asymmetric 48.2° grain boundary (5 -7 1)/(-1 -1 1) (Σ15) in fluorite AuAl2 by DFT (PBEsol) (remark: not checked against measurements) => GBE 0.85 J/m2
reaction Rh(acac)(cod)(g) + 11 NH3(g) → Rh(s) + 11 HCN(g) + 2 CO(g) + 41/2 H2(g), acac: acetylacetonate, cod: 1,5-cyclooctadiene by ωB97M(2) with measured sublimation enthalpies (remark: the same calculation in ωB97M-V missed its lab check) => heat of reaction at 298 K (ΔH) 21.62 eV
a-Si$_{3}$N$_{4}$ slab terminated by NH$_{2}$ (4.3 nm⁻²) and NH (4.3 nm⁻²), reaction N-H* + MoCl5 → N-MoCl4* + HCl at a full inhibitor layer of octylphosphonic acid (bound by OctPO3H2 + NH2* → PC8H18O3* + NH3; 4.3 per nm²), less one molecule per cell,, 1.16 nm² cell, gas at 10 Pa by transition-state theory on rev-vdW-DF2//r2SCAN+rVV10 (remark: not checked against measurements; a higher saddle may lie on the way; from a constrained structure, not a true saddle; its edge-sharing tetrahedra may be unusually reactive; one patch of a glass that a learned potential made; the reference layer relaxed to a lower form; the slab has a lower form; with estimated vibrations) => log10 of the surface reaction rate constant relative to the adsorbed state, k in s⁻¹, T = 400 °C -15.3
wurtzite GaN (space group P6$_{3}$mc), (V$_{Ga}$–Sn$_{Ga}$) defect complex, charge -2, atom: Sn with 4 N at 1.96 to 2.13 Å, part of the defect by PBEsol ΔSCF on r2SCAN geometries (remark: such values missed their lab check, which had only other elements) => Sn 3d core-level shift with respect to Sn_Ga in the +1 charge state -1.38 eV